L12 hafnium trialuminide (space group Pm-3m, No. 221) / r²SCAN / Hf-site V_zz: 0.00 ×10²¹ V/m² / Al-site V_zz: 2.22 ×10²¹ V/m² / Al quadrupolar asymmetry parameter η_Q: 0.00 / absolute value of eQV_zz/h at the aluminum nucleus: 7.88 MHz / Al NQR frequency ν_NQR (highest line): 2.36 MHz
rhombohedral Tl₃SrGa₃I₈ (thallium strontium gallium iodide) (space group R-3m, No. 166) / r2SCAN+rVV10 / Tl-site V_zz: -2.89 ×10²¹ V/m² / Tl quadrupolar asymmetry parameter η_Q: 0.05 / Sr-site V_zz: 0.60 ×10²¹ V/m² / Sr quadrupolar asymmetry parameter η_Q: 0.00 / absolute value of eQV_zz/h at the strontium nucleus: 4.40 MHz / Sr NQR frequency ν_NQR (highest line): 0.733 MHz